Relaxed structures from a DFT study of an extra N atom in amorphous TaC

They can include metastable forms, forms that only their symmetry keeps from distorting, and reference structures, such as a clean host or a free molecule. Many lattices were held, and may come from another functional. Learned potentials proposed many of the starting structures, and made any amorphous part.

A cell of the glass with one added N atom (56 C, 1 N and 56 Ta atoms), relaxed in r2SCAN:
113
Lattice="11.1527 -0.0634 0.2168 -0.0593 11.1274 -0.2813 0.2111 -0.2767 11.0504" pbc="T T T"
Ta 2.442 2.951 0.245
C 3.167 6.021 0.324
Ta 9.801 6.434 0.329
C 10.807 8.424 0.445
Ta 5.275 2.32 0.522
Ta 10.991 0.647 0.676
Ta 8.108 1.369 0.716
Ta 7.868 4.188 0.66
Ta 4.136 8.061 0.801
Ta 5.921 10.423 1.011
Ta 5.081 5.304 1.149
C 0.529 2.687 1.152
Ta 9.041 9.38 1.25
C 2.789 5.233 1.467
C 1.095 10.947 1.485
C 9.918 4.602 1.626
Ta 7.074 7.354 1.576
C 2.174 8.278 1.595
C 3.555 2.162 1.881
C 6.396 1.25 2.11
C 9.339 0.463 2.276
Ta 0.821 4.855 2.256
C 7.008 5.221 2.37
C 9.138 7.411 2.385
Ta 0.133 7.974 2.372
C 5.014 7.18 2.48
C 7.183 9.36 2.487
Ta 9.864 2.584 2.714
Ta 1.644 1.735 2.779
Ta 2.406 9.991 2.875
Ta 3.612 3.961 3.071
Ta 6.837 3.154 3.167
Ta 4.601 1.101 3.348
Ta 8.882 5.465 3.294
Ta 2.971 7.137 3.358
Ta 10.565 10.77 3.368
Ta 7.585 0.124 3.649
Ta 5.37 9.08 3.616
C 0.837 6.482 3.731
C 1.642 3.622 3.838
Ta 5.867 6.034 4.114
Ta 8.42 8.416 4.209
C 2.654 0.693 4.307
C 11.043 1.557 4.295
C 8.853 3.445 4.307
C 4.957 2.894 4.465
C 3.194 8.909 4.506
C 3.802 5.704 4.746
C 5.647 10.968 4.683
C 8.99 10.553 4.911
C 5.952 3.852 4.991
Ta 1.807 5.099 5.221
C 8.633 6.355 5.252
C 6.132 7.969 5.269
Ta 3.544 10.785 5.529
Ta 9.395 1.701 5.681
Ta 1.356 2.029 5.656
Ta 11.084 7.325 5.7
Ta 6.104 1.714 5.923
Ta 7.762 4.263 5.879
Ta 4.061 7.662 6.038
C 9.065 7.322 6.264
Ta 4.465 4.488 6.371
Ta 6.154 9.836 6.495
C 2.579 3.507 6.595
C 0.29 5.738 6.614
Ta 9.619 9.559 6.686
Ta 6.96 6.877 6.898
C 2.014 0.635 7.099
C 7.804 2.234 7.071
C 10.8 2.536 7.071
C 0.432 8.779 7.093
C 4.241 9.542 7.364
C 5.154 1.094 7.595
C 4.976 6.258 7.605
C 3.541 6.189 7.744
C 7.676 9.129 7.726
C 7.818 5.017 7.83
Ta 0.852 4.152 7.872
Ta 1.583 7.016 7.909
Ta 2.078 9.925 7.862
Ta 3.33 2.181 8.129
Ta 9.796 5.988 8.234
Ta 0.341 1.172 8.404
Ta 9.213 3.197 8.38
Ta 6.341 2.811 8.648
C 8.744 8.875 8.635
Ta 4.181 8.022 8.889
Ta 8.417 0.038 9.118
Ta 5.075 -0.025 9.4
C 1.501 2.719 9.412
C 2.519 3.754 9.424
C 0.413 5.782 9.444
C 8.819 7.542 9.439
Ta 4.219 4.949 9.499
C 2.146 8.474 9.493
Ta 10.816 9.095 9.516
C 0.999 10.839 9.52
Ta 7.273 5.683 9.73
Ta 6.765 8.552 9.777
N 6.711 1.187 9.916
C 9.663 1.693 9.897
C 9.234 4.656 10.038
C 3.655 1.05 10.322
C 5.543 6.75 10.349
C 6.065 3.919 10.489
C 4.776 9.457 10.492
C 9.372 10.381 10.55
Ta 10.823 3.298 10.786
Ta 1.599 7.056 10.831
C 8.341 7.464 10.823
Ta 2.663 10.194 10.807
C 7.915 10.187 10.798

A cell of the glass with one added N atom (56 C, 1 N and 56 Ta atoms), relaxed in r2SCAN:
113
Lattice="11.1527 -0.0634 0.2168 -0.0593 11.1274 -0.2813 0.2111 -0.2767 11.0504" pbc="T T T"
Ta 1.912 9.79 0.001
Ta 2.42 2.957 0.248
C 3.387 5.948 0.247
Ta 9.868 6.53 0.334
C 10.985 8.486 0.358
Ta 7.883 4.086 0.531
Ta 5.193 2.304 0.713
Ta 10.961 0.613 0.785
Ta 8.069 1.343 0.827
Ta 4.227 8.03 0.797
Ta 5.869 10.489 0.974
C 0.512 2.634 1.159
Ta 5.149 5.213 1.157
C 2.747 5.14 1.293
Ta 8.995 9.432 1.345
C 2.244 8.216 1.52
C 9.912 4.603 1.599
Ta 7.059 7.389 1.622
C 0.909 10.803 1.699
C 3.472 2.056 1.892
C 6.37 1.252 2.235
Ta 0.814 4.819 2.173
C 7.037 5.212 2.31
Ta 0.218 8.108 2.266
C 9.28 0.442 2.4
C 9.179 7.473 2.406
C 5.034 7.168 2.488
C 7.111 9.428 2.483
Ta 9.848 2.589 2.741
Ta 1.592 1.681 2.808
Ta 2.485 9.962 2.898
Ta 3.603 3.934 3.045
Ta 6.791 3.186 3.2
Ta 8.858 5.487 3.21
Ta 2.955 7.143 3.289
Ta 4.586 1.111 3.487
Ta 10.46 10.749 3.519
C 0.815 6.498 3.615
Ta 7.506 0.139 3.736
Ta 5.319 9.125 3.652
C 1.613 3.589 3.788
Ta 5.838 6.069 4.094
Ta 8.284 8.414 4.201
C 10.978 1.575 4.321
C 8.849 3.501 4.306
C 2.598 0.668 4.37
C 4.92 2.937 4.535
C 3.171 8.862 4.536
C 3.767 5.711 4.661
C 5.936 3.891 5.045
C 5.59 -0.076 5.117
Ta 1.757 5.082 5.108
C 8.838 10.561 5.066
C 8.453 6.37 5.19
C 6.132 8.011 5.238
Ta 0.088 7.463 5.433
Ta 3.426 10.725 5.607
Ta 9.339 1.764 5.708
Ta 1.266 1.947 5.7
Ta 7.764 4.333 5.83
C 9.171 7.323 6.029
Ta 4.094 7.657 6.037
Ta 5.948 1.847 6.254
Ta 4.32 4.482 6.367
C 2.441 3.491 6.541
C 0.31 5.754 6.534
Ta 6.191 9.94 6.57
Ta 9.539 9.412 6.71
Ta 6.998 6.992 6.889
C 7.755 2.482 7.003
C 1.834 0.509 7.138
C 10.722 2.486 7.109
C 0.404 8.68 7.239
C 4.25 9.509 7.392
C 5.109 6.251 7.53
C 3.683 6.148 7.732
C 5.057 3.15 7.834
Ta 0.744 4.121 7.834
C 8.036 5.224 7.757
C 7.636 8.921 7.779
Ta 1.657 6.934 7.86
C 6.43 0.517 8.108
Ta 3.169 2.191 8.096
Ta 2.088 9.91 8.06
Ta 9.883 6.194 8.219
Ta 9.143 3.36 8.358
Ta 0.305 1.144 8.495
C 8.742 8.769 8.697
Ta 4.228 7.938 8.928
Ta 6.59 2.38 9.028
Ta 8.316 -0.16 9.057
Ta 4.804 -0.153 9.363
C 1.465 2.764 9.429
C 2.522 3.772 9.399
Ta 4.347 4.788 9.389
C 0.449 5.735 9.372
C 2.174 8.154 9.474
Ta 10.739 9.198 9.529
C 8.859 7.532 9.563
C 1.038 10.864 9.647
Ta 7.348 5.708 9.703
Ta 6.775 8.561 9.85
C 8.851 2.022 9.982
C 9.331 4.788 10.021
N 4.056 1.55 10.131
C 5.596 6.762 10.292
C 6.102 3.866 10.524
C 4.67 9.475 10.53
C 9.353 10.467 10.628
Ta 10.803 3.292 10.805
C 7.889 10.221 10.808
Ta 1.755 6.624 10.864
C 8.332 7.462 10.915

A cell of the glass after its guest was taken out (56 C and 56 Ta atoms), relaxed in r2SCAN:
112
Lattice="11.1527 -0.0634 0.2168 -0.0593 11.1274 -0.2813 0.2111 -0.2767 11.0504" pbc="T T T"
Ta 1.513 6.953 -0.132
Ta 1.971 9.853 -0.024
C 3.274 5.801 0.253
Ta 2.401 3.383 0.438
Ta 9.852 6.53 0.364
C 10.948 8.5 0.38
Ta 7.884 4.102 0.521
Ta 5.218 2.354 0.707
Ta 10.946 0.63 0.773
Ta 8.062 1.346 0.81
Ta 4.23 8.037 0.766
Ta 5.825 10.503 0.95
C 0.496 2.686 1.191
Ta 5.121 5.207 1.17
Ta 8.978 9.445 1.334
C 2.742 5.282 1.513
C 2.256 8.261 1.518
C 9.896 4.618 1.605
Ta 7.049 7.398 1.617
C 0.917 10.83 1.683
C 3.448 2.136 1.792
C 6.351 1.266 2.215
Ta 0.749 4.864 2.254
C 7.028 5.215 2.308
Ta 0.222 8.151 2.274
C 9.276 0.45 2.384
C 9.171 7.483 2.413
C 5.03 7.167 2.464
C 7.095 9.431 2.464
Ta 9.835 2.593 2.736
Ta 1.59 1.713 2.78
Ta 2.504 9.99 2.871
Ta 6.787 3.194 3.196
Ta 3.606 3.954 3.165
Ta 8.838 5.496 3.211
Ta 2.945 7.104 3.255
Ta 4.564 1.136 3.442
Ta 10.451 10.763 3.505
Ta 5.313 9.113 3.627
Ta 7.487 0.148 3.713
C 0.821 6.544 3.67
C 1.583 3.6 3.829
Ta 5.838 6.072 4.085
Ta 8.266 8.414 4.192
C 2.598 0.68 4.343
C 10.969 1.578 4.309
C 8.825 3.493 4.301
C 3.185 8.864 4.503
C 4.918 2.94 4.571
C 3.76 5.737 4.683
C 5.961 3.889 5.044
C 5.589 -0.073 5.065
C 8.822 10.558 5.059
Ta 1.748 5.097 5.156
C 8.467 6.366 5.19
C 6.131 8.007 5.223
Ta 0.096 7.447 5.485
Ta 3.433 10.744 5.591
Ta 9.331 1.756 5.698
Ta 1.25 1.943 5.677
Ta 7.771 4.324 5.842
C 9.175 7.322 6.015
Ta 4.079 7.661 6.029
Ta 5.956 1.817 6.247
Ta 4.341 4.465 6.35
C 2.46 3.451 6.526
Ta 6.236 9.937 6.502
C 0.307 5.727 6.585
Ta 9.527 9.386 6.705
Ta 6.994 6.981 6.876
C 7.766 2.475 7.006
C 1.805 0.47 7.089
C 10.719 2.478 7.098
C 0.38 8.654 7.29
C 4.268 9.495 7.36
C 5.114 6.245 7.513
C 5.086 3.145 7.833
C 8.056 5.223 7.768
C 3.709 6.108 7.773
C 7.634 8.907 7.776
Ta 0.774 4.072 7.853
Ta 1.668 6.892 7.916
Ta 3.213 2.121 7.974
Ta 2.087 9.899 8.037
C 6.477 0.485 8.061
Ta 9.903 6.163 8.286
Ta 9.156 3.339 8.356
Ta 0.315 1.119 8.476
C 8.742 8.774 8.702
Ta 4.214 7.936 8.919
Ta 8.353 -0.16 9.032
Ta 6.58 2.347 9.052
Ta 4.852 -0.208 9.208
C 2.654 3.528 9.387
Ta 4.406 4.66 9.398
C 0.518 5.634 9.436
C 1.529 2.668 9.483
C 2.161 8.162 9.49
Ta 10.744 9.175 9.549
C 8.864 7.539 9.569
C 1.019 10.85 9.635
Ta 7.336 5.717 9.697
Ta 6.758 8.562 9.821
C 8.841 2.02 9.978
C 9.322 4.799 10.023
C 5.547 6.73 10.294
C 6.136 3.876 10.519
C 4.645 9.498 10.502
C 9.337 10.469 10.62
Ta 10.845 3.33 10.802
C 7.864 10.227 10.789
C 8.316 7.468 10.909

A cell of the glass after its guest was taken out (56 C and 56 Ta atoms), relaxed in r2SCAN:
112
Lattice="11.1527 -0.0634 0.2168 -0.0593 11.1274 -0.2813 0.2111 -0.2767 11.0504" pbc="T T T"
Ta 2.426 2.88 0.232
C 3.24 5.997 0.308
Ta 9.724 6.543 0.331
Ta 7.886 3.992 0.438
C 10.796 8.434 0.424
Ta 5.183 2.26 0.631
Ta 11.007 0.626 0.713
Ta 8.041 1.262 0.807
Ta 4.151 8.038 0.78
Ta 5.89 10.448 0.951
C 0.513 2.702 1.119
Ta 5.146 5.241 1.147
Ta 9.024 9.453 1.284
C 2.841 5.23 1.449
C 9.915 4.614 1.55
C 1.066 10.926 1.514
Ta 7.026 7.403 1.638
C 2.198 8.316 1.558
C 3.519 2.154 1.923
C 6.364 1.235 2.188
Ta 0.841 4.897 2.219
C 9.323 0.422 2.335
C 7.038 5.178 2.26
Ta 0.167 8.036 2.336
C 9.149 7.459 2.392
C 5.015 7.171 2.468
C 7.135 9.404 2.476
Ta 9.862 2.587 2.667
Ta 1.603 1.721 2.773
Ta 2.439 9.986 2.877
Ta 3.615 3.975 3.084
Ta 6.845 3.153 3.19
Ta 8.852 5.46 3.184
Ta 2.992 7.145 3.329
Ta 4.603 1.118 3.427
Ta 10.531 10.755 3.45
Ta 5.348 9.116 3.644
Ta 7.535 0.126 3.719
C 0.846 6.518 3.685
C 1.624 3.641 3.802
Ta 5.882 6.048 4.091
Ta 8.346 8.372 4.199
C 2.612 0.691 4.322
C 11.015 1.594 4.276
C 8.871 3.49 4.259
C 4.962 2.912 4.517
C 3.208 8.896 4.509
C 3.813 5.71 4.736
C 5.646 -0.131 5.046
C 5.962 3.864 5.033
C 8.949 10.583 4.987
Ta 1.799 5.126 5.176
C 8.493 6.349 5.178
C 6.131 7.986 5.244
Ta 3.497 10.756 5.546
Ta 1.347 2.04 5.617
Ta 9.389 1.786 5.66
Ta 11.173 7.395 5.682
Ta 7.8 4.307 5.832
Ta 4.089 7.673 6.038
Ta 6.084 1.729 6.072
C 9.113 7.297 6.121
Ta 4.418 4.46 6.369
C 2.533 3.525 6.557
C 0.313 5.782 6.578
Ta 6.239 9.915 6.573
Ta 9.617 9.498 6.702
Ta 6.97 6.939 6.887
C 7.813 2.478 7.008
C 2.001 0.657 7.111
C 10.793 2.527 7.077
C 0.486 8.79 7.095
C 4.258 9.56 7.346
C 5.009 6.218 7.583
C 3.567 6.184 7.718
Ta 0.86 4.158 7.836
C 7.946 5.138 7.778
C 7.705 8.943 7.799
Ta 1.597 7.002 7.92
Ta 2.094 9.943 7.904
C 6.475 0.566 7.972
Ta 3.282 2.258 8.104
Ta 9.815 6.097 8.208
Ta 0.417 1.196 8.379
Ta 9.184 3.263 8.421
C 8.843 8.681 8.641
Ta 6.519 2.475 8.886
Ta 4.164 8.004 8.889
Ta 8.315 -0.062 9.005
Ta 4.933 -0.122 9.302
C 1.51 2.656 9.341
C 0.494 5.767 9.431
C 2.42 3.788 9.489
Ta 4.24 4.938 9.478
C 2.131 8.453 9.51
Ta 10.822 9.103 9.541
C 0.971 10.86 9.534
C 8.885 7.482 9.561
Ta 7.268 5.662 9.693
Ta 6.742 8.512 9.778
C 8.385 1.959 9.96
C 9.286 4.747 10.006
C 3.677 1.107 10.268
C 5.505 6.735 10.258
C 5.994 3.858 10.457
C 4.771 9.446 10.463
C 9.366 10.438 10.538
C 7.896 10.151 10.734
Ta 11.135 3.7 10.781
Ta 2.629 10.135 10.831
Ta 1.582 7.015 10.856
C 8.22 7.406 10.857

A cell of the glass with one added N atom (56 C, 1 N and 56 Ta atoms), relaxed in r2SCAN:
113
Lattice="11.0923 0.0934 0.0204 0.0933 11.0498 0.0269 0.0204 0.0267 11.0192" pbc="T T T"
Ta 3.971 6.217 0.04
Ta 7.06 5.022 0.138
C 7.134 2.699 0.347
C 8.505 0.12 0.358
Ta 1.94 9.695 0.525
Ta 10.078 4.3 0.597
C 6.007 9.925 0.633
Ta 0.927 6.874 0.861
C 3.735 8.229 1.093
Ta 0.726 1.517 1.203
Ta 8.955 7.038 1.197
Ta 10.183 9.859 1.306
C 5.492 5.435 1.431
Ta 5.972 7.692 1.439
C 2.53 5.552 1.597
Ta 8.895 1.976 1.731
C 2.393 0.196 1.762
Ta 3.565 1.977 1.957
C 8.12 4.496 1.965
Ta 4.326 10.174 1.967
C 5.411 0.991 2.139
C 10.611 5.993 2.113
C 0.941 8.626 2.107
Ta 7.208 10.661 2.239
Ta 6.398 2.946 2.404
C 10.741 3.196 2.437
C 10.618 0.449 2.621
C 8.954 8.701 2.717
Ta 4.113 4.806 2.887
C 7.702 7.948 2.877
Ta 2.98 7.54 2.994
Ta 1.229 4.704 3.091
Ta 6.897 5.827 3.282
C 9.427 0.586 3.406
Ta 9.535 4.638 3.526
C 4.945 6.802 3.49
Ta 1.593 10.122 3.52
C 2.632 3.007 3.652
Ta 10.858 7.66 3.704
C 3.954 9.547 3.879
Ta 10.965 2.016 4.216
C 5.718 4.059 4.249
Ta 4.944 0.536 4.295
C 3.157 1.896 4.345
C 6.924 10.505 4.346
Ta 6.066 8.438 4.356
C 2.796 5.465 4.493
C 1.686 8.248 4.649
Ta 8.952 9.845 4.623
Ta 7.966 1.458 4.669
C 6.102 2.693 4.662
C 10.833 5.793 4.871
C 0.45 0.016 5.081
C 9.256 3.066 5.168
C 6.855 6.628 5.448
Ta 4.706 5.896 5.586
Ta 7.415 4.215 5.664
Ta 2.564 3.611 5.767
Ta 1.628 6.432 5.809
C 9.949 8.452 5.778
Ta 3.526 9.044 5.843
Ta 8.954 6.697 5.966
Ta 2.303 0.826 6.138
C 0.815 2.412 6.123
Ta 0.699 9.327 6.221
C 4.421 0.082 6.279
Ta 10.504 4.275 6.433
Ta 6.548 10.262 6.537
C 8.545 11.135 6.56
Ta 5.412 2.16 6.696
Ta 10.363 0.981 6.787
C 6.739 6.183 6.859
C 3.446 7.044 6.923
C 4.256 4.021 6.993
N 1.319 4.708 7.185
C 7.122 3.264 7.614
C 9.602 5.776 7.767
Ta 9.41 9.394 7.774
Ta 5.276 7.626 7.913
C 9.822 2.527 8.079
C 7.215 8.869 8.112
Ta 7.693 1.273 8.235
C 2.424 1.206 8.341
Ta 5.832 4.793 8.276
Ta 2.911 5.337 8.282
C 0.322 8.697 8.294
Ta 4.196 10.851 8.332
Ta 0.993 2.808 8.359
Ta 2.341 8.067 8.534
C 6.027 9.594 8.611
C 5.526 1.405 8.778
Ta 8.695 4.088 8.824
Ta 7.984 6.871 8.813
Ta 3.839 2.684 8.917
Ta 1.111 10.712 8.871
Ta 10.832 6.905 9.199
C 2.844 9.805 9.645
C 4.308 4.594 9.843
C 1.817 6.321 9.889
C 9.369 8.398 10.025
C 8.043 0.378 10.061
Ta 10.001 1.537 10.057
C 6.141 7.189 10.139
Ta 4.674 8.963 10.308
Ta 7.51 9.349 10.299
C 9.066 5.76 10.393
C 0.483 2.95 10.492
C 8.435 3.043 10.763
C 0.371 10.966 10.815
Ta 5.696 1.187 10.882
C 3.813 2.362 10.999
Ta 2.324 3.944 10.978
C 10.43 8.171 10.952

A cell of the glass with one added N atom (56 C, 1 N and 56 Ta atoms), relaxed in r2SCAN:
113
Lattice="11.0923 0.0934 0.0204 0.0933 11.0498 0.0269 0.0204 0.0267 11.0192" pbc="T T T"
N 3.235 2.46 0.088
Ta 4.046 6.213 0.097
Ta 7.078 4.992 0.175
C 8.485 0.114 0.397
C 7.188 2.673 0.398
Ta 10.085 4.306 0.643
Ta 1.996 9.698 0.563
C 6.109 9.797 0.717
Ta 0.921 6.874 0.9
C 3.769 8.225 1.127
Ta 0.736 1.515 1.233
Ta 8.97 7.048 1.213
Ta 10.227 9.829 1.291
C 5.516 5.423 1.475
Ta 6.023 7.676 1.503
C 2.557 5.581 1.649
C 2.438 0.198 1.799
Ta 8.915 1.969 1.769
Ta 3.577 1.984 1.919
C 8.127 4.459 2.016
Ta 4.403 10.18 1.995
C 5.437 0.986 2.083
C 0.962 8.64 2.135
C 10.608 6.011 2.156
Ta 7.336 10.522 2.337
Ta 6.406 2.905 2.433
C 10.754 3.186 2.472
C 10.635 0.435 2.625
C 8.98 8.718 2.775
Ta 4.128 4.804 2.933
C 7.734 7.941 2.92
Ta 3.021 7.547 3.012
Ta 1.245 4.704 3.125
Ta 6.909 5.788 3.328
C 9.422 0.541 3.404
C 4.972 6.8 3.522
C 2.654 2.986 3.611
Ta 9.553 4.641 3.563
Ta 1.633 10.131 3.556
Ta 10.89 7.681 3.749
C 3.992 9.546 3.901
Ta 10.927 1.998 4.247
Ta 4.981 0.562 4.317
C 3.162 1.873 4.328
C 5.729 4.037 4.278
Ta 6.082 8.424 4.436
C 6.955 10.487 4.419
C 2.805 5.443 4.527
Ta 7.966 1.436 4.702
C 6.075 2.663 4.71
C 1.726 8.241 4.673
Ta 9.014 9.862 4.725
C 10.836 5.797 4.894
C 0.542 11.046 5.13
C 9.239 3.058 5.18
C 6.858 6.583 5.491
Ta 4.711 5.902 5.628
Ta 7.408 4.183 5.702
Ta 2.585 3.578 5.768
C 10.014 8.423 5.814
Ta 1.625 6.394 5.853
Ta 3.566 9.03 5.875
Ta 8.952 6.698 5.971
C 0.829 2.394 6.141
Ta 2.332 0.805 6.17
C 4.455 0.07 6.315
Ta 0.76 9.318 6.253
Ta 10.51 4.274 6.446
Ta 6.578 10.245 6.587
C 8.587 11.095 6.604
Ta 10.406 0.942 6.833
Ta 5.426 2.128 6.773
C 6.707 6.152 6.902
C 3.456 7.027 6.972
C 4.252 3.953 7.067
C 1.278 4.711 7.255
C 7.122 3.245 7.668
C 9.539 5.713 7.748
Ta 9.453 9.328 7.782
Ta 5.294 7.611 7.96
C 9.803 2.479 8.107
Ta 7.736 1.272 8.208
C 7.244 8.842 8.151
Ta 5.828 4.754 8.328
Ta 2.938 5.296 8.287
C 0.369 8.629 8.314
C 2.46 1.2 8.385
Ta 0.985 2.779 8.367
Ta 4.232 10.841 8.384
Ta 2.371 8.041 8.593
C 6.061 9.573 8.667
Ta 7.998 6.835 8.826
C 5.515 1.4 8.937
Ta 8.701 4.052 8.865
Ta 1.145 10.69 8.893
Ta 3.834 2.639 9.14
Ta 10.868 6.784 9.193
C 2.878 9.78 9.678
C 4.316 4.589 9.905
C 1.87 6.317 9.927
C 9.436 8.347 10.031
C 8.027 0.327 10.065
Ta 10.012 1.492 10.094
C 6.162 7.134 10.164
Ta 7.564 9.265 10.341
C 9.076 5.742 10.418
Ta 4.712 8.943 10.352
C 0.413 2.968 10.496
C 8.472 3.024 10.802
C 0.409 10.954 10.841
Ta 6.096 0.897 10.885
Ta 2.11 4.175 10.911
C 10.494 8.12 10.938

A cell of the glass after its guest was taken out (56 C and 56 Ta atoms), relaxed in r2SCAN:
112
Lattice="11.0923 0.0934 0.0204 0.0933 11.0498 0.0269 0.0204 0.0267 11.0192" pbc="T T T"
Ta 2.206 4.022 0.05
Ta 7.086 5.014 0.166
C 8.489 0.09 0.405
C 7.213 2.688 0.443
Ta 10.115 4.304 0.624
Ta 2.016 9.662 0.555
C 6.111 9.809 0.674
Ta 0.906 6.858 0.869
C 3.781 8.24 1.108
Ta 0.746 1.503 1.226
Ta 8.959 7.019 1.219
Ta 10.251 9.818 1.31
C 5.51 5.428 1.445
Ta 5.987 7.674 1.474
C 2.462 0.213 1.705
C 2.545 5.645 1.656
Ta 8.935 1.931 1.773
C 8.151 4.624 1.99
Ta 4.421 10.225 1.97
C 5.398 1.038 2.061
Ta 3.479 2.015 2.061
C 0.954 8.638 2.13
C 10.62 6.005 2.166
Ta 7.362 10.401 2.318
Ta 6.371 2.906 2.425
C 10.715 3.177 2.452
C 10.653 0.419 2.66
C 8.96 8.713 2.794
Ta 4.117 4.805 2.882
C 7.69 7.969 2.894
Ta 3.026 7.547 2.962
Ta 1.231 4.695 3.151
Ta 6.889 5.826 3.325
C 9.466 0.565 3.449
Ta 9.542 4.649 3.548
C 4.953 6.811 3.482
Ta 1.66 10.132 3.543
C 2.474 2.952 3.704
Ta 10.89 7.68 3.752
C 3.986 9.594 3.881
Ta 4.988 0.598 4.309
C 3.162 1.893 4.33
Ta 10.976 2.028 4.258
C 5.732 4.056 4.266
Ta 6.024 8.457 4.423
C 6.954 10.497 4.405
C 2.807 5.399 4.54
Ta 7.965 1.443 4.677
C 6.084 2.675 4.698
C 1.739 8.238 4.653
Ta 9.015 9.872 4.747
C 10.834 5.798 4.901
C 0.5 0.019 5.105
C 9.244 3.062 5.182
C 6.826 6.585 5.501
Ta 4.693 5.892 5.611
Ta 7.384 4.199 5.717
Ta 2.576 3.58 5.84
Ta 1.626 6.397 5.843
C 10.027 8.424 5.81
Ta 8.937 6.711 5.949
Ta 3.567 9.03 5.859
Ta 2.355 0.817 6.206
C 0.829 2.397 6.18
Ta 0.777 9.324 6.244
C 4.468 0.072 6.317
Ta 10.508 4.291 6.456
Ta 6.586 10.243 6.58
C 8.595 11.112 6.595
Ta 10.422 0.946 6.838
Ta 5.448 2.138 6.782
C 6.689 6.132 6.905
C 3.459 7.025 6.963
C 4.277 4.005 7.076
C 1.243 4.746 7.31
C 7.119 3.265 7.701
C 9.499 5.695 7.721
Ta 9.472 9.326 7.77
Ta 5.301 7.601 7.956
C 9.813 2.47 8.126
C 7.261 8.834 8.139
Ta 7.747 1.275 8.226
Ta 2.92 5.311 8.314
C 0.384 8.618 8.303
C 2.437 1.163 8.431
Ta 0.989 2.773 8.423
Ta 5.82 4.787 8.413
Ta 4.248 10.856 8.391
Ta 2.392 8.049 8.585
C 6.069 9.555 8.661
Ta 8.032 6.832 8.835
Ta 3.809 2.679 8.928
Ta 8.71 4.032 8.889
Ta 1.133 10.672 8.905
C 5.506 1.406 8.955
Ta 10.903 6.762 9.139
C 2.888 9.777 9.668
C 1.889 6.312 9.944
C 4.209 4.42 9.99
C 9.439 8.323 9.98
C 8.032 0.343 10.078
Ta 10.015 1.507 10.112
C 6.088 6.967 10.067
Ta 4.715 8.949 10.329
Ta 7.588 9.305 10.304
C 9.122 5.741 10.402
C 0.501 2.921 10.546
C 8.502 3.015 10.837
C 0.39 10.91 10.848
Ta 6.093 0.944 10.918
C 10.469 8.092 10.916
Ta 4.074 6.232 11.004

A cell of the glass with one added N atom (56 C, 1 N and 56 Ta atoms), relaxed in r2SCAN:
113
Lattice="11.2233 -0.0513 -0.0005 -0.0478 10.938 -0.0806 0.0015 -0.0796 11.1271" pbc="T T T"
C 8.507 1.939 0.121
Ta 1.614 2.779 0.075
C 1.757 9.229 0.11
Ta 7.29 4.011 0.311
C 8.838 9.134 0.341
C 5.809 0.3 0.405
C 0.41 1.16 0.384
C 4.868 8.456 0.417
Ta 0.8 5.638 0.528
C 10.906 10.846 0.575
Ta 4.442 1.961 0.731
Ta 10.923 8.651 0.787
Ta 3.76 4.892 0.934
Ta 6.202 6.847 1.113
C 8.057 8.139 1.078
C 11.138 3.6 1.222
Ta 2.985 7.781 1.46
Ta 1.896 0.02 1.615
Ta 7.202 1.27 1.583
C 7.924 5.429 1.69
C 5.98 2.975 1.848
C 2.887 2.879 1.883
Ta 10.326 1.589 2.071
Ta 5.027 9.962 2.154
C 2.065 5.844 2.269
Ta 9.705 4.498 2.443
C 4.806 6.171 2.537
Ta 8.417 9.797 2.506
C 3.332 1.701 2.651
Ta 1.392 3.885 2.807
C 2.977 9.6 2.82
C 10.336 8.597 2.871
Ta 8.589 7.03 2.998
Ta 6.301 4.64 3.167
C 6.665 0.174 3.32
Ta 0.396 6.993 3.339
C 0.678 0.98 3.415
C 9.479 2.827 3.649
Ta 5.275 2.002 3.735
Ta 3.333 5.777 4.008
Ta 5.849 7.52 4.02
Ta 2.57 0.319 4.237
C 10.073 5.797 4.2
C 7.925 8.548 4.261
C 4.507 4.071 4.399
Ta 10.745 10.167 4.385
Ta 8.21 1.252 4.478
C 6.947 3.054 4.588
C 7.243 5.92 4.725
Ta 3.063 8.616 4.726
Ta 11.093 2.282 4.947
C 1.561 3.827 4.874
Ta 8.609 4.231 5.132
C 1.73 6.906 5.085
Ta 5.861 10.406 5.084
C 7.146 8.69 5.42
C 1.327 9.856 5.447
C 4.5 3.203 5.51
C 4.521 7.001 5.513
C 9.871 0.707 5.743
Ta 8.978 7.138 5.866
Ta 5.595 5.119 5.973
Ta 0.36 5.317 5.986
C 4.01 10.521 5.968
C 1.722 3.214 6.1
C 9.969 8.981 6.263
C 7.271 0.543 6.491
Ta 3.396 1.766 6.545
Ta 6.357 2.449 6.618
Ta 0.582 8.125 6.553
C 10.155 3.684 6.773
C 9.605 5.123 6.976
Ta 3.071 6.853 7.03
Ta 5.934 7.822 7.053
Ta 8.148 9.756 7.117
Ta 11.049 10.77 7.2
Ta 9.065 1.873 7.362
Ta 2.637 9.88 7.403
C 1.2 6.238 7.837
C 7.916 7.483 7.768
C 1.798 0.851 7.902
Ta 0.738 2.687 7.948
C 4.278 5.342 8.009
Ta 5.438 10.584 8.01
C 4.966 1.894 8.066
C 5.694 5.824 8.132
Ta 7.823 5.067 8.174
C 4.232 8.55 8.348
N 7.4 2.96 8.427
C 0.544 9.21 8.405
Ta 10.682 5.481 8.87
C 10.413 1.256 8.956
C 8.236 7.108 9.031
C 7.427 10.351 9.043
Ta 2.501 4.796 9.141
Ta 5.319 3.85 9.194
Ta 3.39 1.399 9.319
Ta 1.436 7.704 9.535
Ta 6.823 1.458 9.74
C 0.638 4.042 9.74
Ta 4.549 6.86 9.819
Ta 0.972 10.787 9.763
C 8.901 4.57 9.989
Ta 3.647 9.558 10.245
Ta 9.195 0.024 10.348
C 5.054 0.256 10.284
Ta 10.108 2.946 10.425
C 3.594 3.321 10.387
C 10.894 6.958 10.449
C 2.686 6.218 10.739
Ta 8.862 6.51 10.836
C 5.67 5.295 10.867
Ta 6.768 9.376 10.905
